r²SCAN gives cubic ZnV4S8 [F-43m, #216] a bulk modulus of 77 GPa.